Computed values

PBE run on CdPbH4 (P4/mmm, no. 123), pressure: 8 GPa finished: density of states within about 0.2 eV of the Fermi level = 0.081 states/eV per atom